Simulation summary

* Ru substituting for Al at the coincidence interface of NiAl(110) with N-terminated wurtzite AlN(000-1), substituting for Al 2.8 Å from the interface plane, one solute atom per 0.93 nm², matched at 8:11 surface cells, rotated by 12.4°, AlN strained by 3.7% and -2.7%: r2SCAN meta-GGA (remark: not checked against measurements; an idealized interface, with no sites tried inside the AlN) E_seg relative to a substitutional site in bulk NiAl (negative if bound) -0.16 eV
* beta-Ga2O3 (C2/m), Sn_Ga–Zn_Ga complex, most stable geometry for each charge state: HSE06 hybrid DFT (remark: the pair may not be bound; the supercell may bias an open shell's anisotropy; not checked against measurements) formation energy shift per percent of tensile biaxial (001) strain, q = +2, at EF = EV -234 meV/%, formation energy change per unit tensile strain under [100] uniaxial stress, q = +2, EF at the valence band maximum -64 meV/%
* amorphous In-Zn oxide (In:Zn = 1:3), O atom (bonded to 2 In and 3 Zn; to 2 In and 2 Zn without the defect; 2.76 Å from the defect) at an O vacancy holding one H (charge -1; as H on metal; the missing O was bonded to 1 In and 3 Zn; nearest metals Zn at 1.3 Å, In at 2.0 Å, Zn at 2.1 Å, Zn at 2.3 Å and Zn at 3.1 Å): r2SCAN meta-GGA (remark: such values missed their lab check; a learned potential made the glass; it may ionize in a larger cell; metals trap two of the electrons, and in HSE06 such forms are almost never as stable as charge +1) ¹⁷O quadrupole coupling C_Q (eQV_zz/h) -2.08 MHz, η (EFG) 0.56
* zinc-blende BN, B_i defect, spin magnetic moments of 1 and 0 μB in charge states +2 and +1, respectively: HSE06 hybrid DFT (remark: one charge is never the lowest (negative U); such energies were too low in their lab check) vertical optical emission energy, conduction band to defect, charge +2 before capture 1.96 eV, E_opt (vertical), hole photoionization to the valence band from charge +2 3.83 eV
* additional O atom in a-W39Si23N38, single cell, most stable site, neighbours Si 1.69, Si 1.74, W 2.17 Å, no ZPE: PBEsol on rescaled r²SCAN geometries (remark: not checked against measurements; a learned potential made the glass) solution energy E_sol at the lowest-energy site (per atom, referenced to triplet O2 gas) -4.17 eV
* bare Si0.5Ge0.5(100) in the p(2×2) buckled-dimer reconstruction, Cl atom (bonded to Si of the surface; one of 2 alike) of reacted Cl2 (split into 2 × Cl (on Si)), adsorbed at a surface density of 0.82 × 10¹⁴ per cm²: PBEsol ΔSCF on r²SCAN+rVV10 geometries (remark: one random arrangement of the alloy; other products may be lower) binding energy Eb of the chlorine 2p3/2 level with respect to the vacuum level of the surface without adsorbates (calibrated to one measured line) 203.58 eV
* rutile GeO2 (P42/mnm), Hg_Ge defect, spin magnetic moments of 0 and 1 μB in charge states +2 and +1, respectively: r2SCAN meta-GGA (remark: one charge would lose its carrier to a band) ΔQ in the one-dimensional configuration coordinate diagram (+2/+1) 0.92 amu^½ Å, largest single-atom relaxation between charge states +2 and +1 0.09 Å
* GaN in the layered hexagonal phase constrained to stay flat, with P replacing 2.08% of the anions, no applied stress or strain, modeled with a Ga48PN47 cell: HSE06 on r²SCAN+rVV10 geometries (remark: not checked against measurements) highest occupied level relative to that of the wurtzite phase, aligned at the anions 0.27 eV, conduction band minimum relative to that of the wurtzite phase, anion-aligned -0.05 eV
* 4H-SiC (P63mc), F on C's site next to Sc on Si's site, 4H polytype, charge +1, spin 1/2, on the hexagonal site of C and the quasi-cubic site of Si, about Cs symmetry, nucleus: Si with 3 C at 1.85 to 1.86 Å, with the most spin: HSE06 hybrid DFT ∫(ρ↑ − ρ↓) dV over the atom's Voronoi cell 0.434 electrons, l = 0 projected spin population in the atom's PAW sphere 0.025 electrons, site-projected net spin of p character (PAW sphere) 0.175 electrons, d-projected spin magnetization within the atom's PAW sphere 0.007 electrons
* V2N (P-31m), Cr migration by the vacancy mechanism, on V's site, paired with a vacancy of V: PBEsol on r²SCAN geometries (remark: not checked against measurements; activation energies built on it missed their lab check) migration energy in the (001) plane 2.84 eV, upper bound on the barrier to 3D long-range migration, Em 3.01 eV, E_saddle,max (solute hops) − E_min (solute–vacancy pair) 2.84 eV
* wurtzite AlN with Zn on 12.5% of the cation sites and W on 4.17% of the cation sites, stress-free, one quasi-random Al40Zn6W2N48 cell, uniform polarization reversal through the layered hexagonal structure: GGA-PBEsol (remark: the same calculation in r2SCAN+rVV10 missed its lab check; real films switch at far lower fields) forward intrinsic coercive field (maximum-slope estimate from the switching path) 20.8 MV/cm, intrinsic Ec from the steepest slope of the path (backward) 20.8 MV/cm
* reaction Co(tmeda)(CH3)Cl* → Co(tmeda)Cl* + CH3* on Co(0001), tmeda: tetramethylethylenediamine: harmonic transition-state theory on rev-vdW-DF2 (remark: this method missed its lab check on barriers; only an estimate, as no saddle converged) log10(kf/s⁻¹) at 200 °C 7.3, log10(kf/s⁻¹) at 300 °C 8.2, log10(kf/s⁻¹) at 400 °C 8.8
* bare (111)-oriented Rh, band of the antisymmetric C-H stretch of CH3 bonded to O (2 modes per cell) at the reacting site before the step OMe* → O* + CH3* (earlier: OMe is adsorbed alone), 1.0 nm² surface cell: GGA-PBEsol (remark: not checked against measurements) absolute IR intensity A per cell (E-field perpendicular to the surface) 0.0 km/mol
* amorphous In-Ga mixed oxide with a molar In-to-Ga ratio of 1:5, Ga atom (bonded to 4 O; 3.84 Å from the defect) at an O vacancy holding one H (charge -1; as H on metal; the missing O was bonded to 3 Ga; nearest metals Ga at 1.8 Å, Ga at 1.8 Å, Ga at 2.0 Å, Ga at 3.3 Å and Ga at 3.6 Å): HSE06 on r²SCAN geometries (remark: such values missed their lab check; a learned potential made the glass; metals trap two of the electrons, and in HSE06 such forms are almost never as stable as charge +1) nuclear quadrupole coupling constant C_Q of ⁷¹Ga -20.0 MHz
* clean (10-10) facet of GaN, ordered monolayer of the phosphonic acid C6H2F5O3P (R-PO(OH)2 → RPO3H* + H*, R = pentafluorophenyl, H* on a surface anion): r²SCAN+rVV10 on rev-vdW-DF2 geometries (remark: not checked against measurements; a small difference, which magnifies errors; at one density or more, protons moved, so the layer isn't quite the equation's product) differential reaction energy per molecule from 2.43 to 3.04 molecules/nm² (negative = favorable) -6.6 eV, differential reaction energy per molecule from 3.04 to 4.06 molecules/nm² (negative = favorable) -2.0 eV
* H_i defect in amorphous In-Hf oxide, cation ratio In:Hf = 5:1, avg. over sites: HISS (remark: a learned potential made the glass; not checked against measurements; in r2SCAN it would probably ionise first at some sites) lowest barrier for a single H hop between metal atoms, charge state -1 0.94 eV
* amorphous Ga-Zn mixed oxide with a molar Ga-to-Zn ratio of 5:1, O atom (bonded to 2 Ga and 1 Zn; 2.78 Å from the defect) at an O vacancy (charge 0; the missing O was bonded to 3 Ga; nearest metals Ga at 1.6 Å, Ga at 1.7 Å, Ga at 2.1 Å, Zn at 2.8 Å and Ga at 3.0 Å): r2SCAN meta-GGA (remark: not checked against measurements; a learned potential made the glass; with the core hole its sign may differ) initial-state O 1s core-level binding energy shift relative to the O average in the defect-free film -0.18 eV, O 1s binding energy shift in the initial-state approximation, relative to the same atom without the defect 0.09 eV
* two MoSSe layers sliding from AbA BcB to AbA CaC stacking, the top one S-Mo-Se and the bottom one Se-Mo-S from below, +2% equibiaxial strain, bottom-up stacking notation, uppercase anions: rev-vdW-DF2 (remark: not checked against measurements; sensitive to the choice of valence shells) energy per unit area required to separate the layers 22.51 meV Å⁻², interlayer slip barrier 18.87 meV per unit cell, interlayer sliding barrier per unit area 2.010 meV Å⁻², ideal interlayer shear strength 535 MPa
* H-decorated V_N near the interface between Si3N4 and the polar GaN surfaces, depth 6.0 Å in the GaN, N-polar (000-1) face against Si3N4, interface 2: TASK (remark: one site in one model; shallow levels aren't counted; the passivant doesn't stay bonded at the defect) thermodynamically stable charge state for EF at the GaN valence band maximum 2 e, stable charge q at the GaN conduction-band edge Fermi level position 0.00 e
* N on O's site near the interface of amorphous Al2O3 on amorphous InGa3Zn2O8, 2.5 Å into the amorphous InGa3Zn2O8 from interface 1, at a site bonded to 2 Ga + 2 Zn: r2SCAN meta-GGA (remark: one site in one model; one charge is only metastable; the glass itself may hold the carrier; includes a wider rearrangement of the stack; not converged with the cell's size; an unsure charge correction; the same calculation in HSE06 missed its lab check) thermodynamic transition level ε(+5/+4) relative to the valence band maximum of amorphous InGa3Zn2O8 2.11 eV
* gaseous Ga(SMe)3, name: tris(methanethiolato)gallium: binary-encounter-Bethe (BEB) theory on G0W0 levels//ωB97X-D3(BJ) (remark: not checked against measurements) total electron ionization cross section at 70 eV 24.5 Å², total electron ionization cross section at 100 eV 23.2 Å², total electron ionization cross section at 200 eV 17.9 Å², total electron ionization cross section at 500 eV 10.5 Å², total electron ionization cross section at 1000 eV 6.37 Å²
* interstitial Ge in amorphous Si4O5N2, charge state 0, averaged over the lowest-energy site in each cell: r2SCAN meta-GGA (remark: not checked against measurements; a learned potential made the glass) E_sol (ref. bulk Ge) 1.31 eV, dissolution energy with respect to a free Ge atom -2.56 eV
* Al(C2H5)3* → Al(C2H5)2* + C2H5* on Al-terminated Al3Ta(110) with 7.2 CH3 nm⁻² preadsorbed, supercell area of 1.4 nm²: harmonic transition-state theory on optB88-vdW//rev-vdW-DF2 (remark: the same calculation in rev-vdW-DF2 missed its lab check on clean surfaces' barriers; the layer has a lower arrangement that the search missed; only an estimate, as no saddle converged; may be too fast, as any rise to the separated fragments isn't counted) log10 of the reactive sticking probability at 300 °C, assuming no blocking by the layer -16.7
* bond cleavage in SiCl4* yielding SiCl3* and Cl* on the Co/Si-terminated (100) facet of CoSi decorated with Si adatoms at 13.7 nm⁻², supercell area of 1.17 nm²: rev-vdW-DF2 (remark: this method missed its lab check on clean surfaces' barriers; the saddle is mainly another motion than the bond's breaking; it binds differently on the clean surface) transition-state energy relative to that on the clean surface, both referenced to the gas phase 0.22 eV